First-principles data

r²SCAN predicts that monoclinic Pt3NiGeSi3 [Pm] ((001)-plane biaxial strain: +1.6%) has a DOS near EF (about ±0.2 eV) of 0.260 states/eV per atom.

GGA-PBE predicts that rhombohedral KScO2 [R-3m] ((0001)-plane biaxial strain: -1.6%) has an average volume per atom of 13.7 Å³ per atom.